Calculated properties

Compound	Symmetry	System	Theory	Result
IrCo₂	P3m1	-	SevenNet-0 (machine-learned potential)	cell volume per atom 12.3 Å³/atom
Sr₂Cu₃InO₇	Pmmm	P = 2 GPa	GGA-PBE	calculated band gap E_g 0.00 eV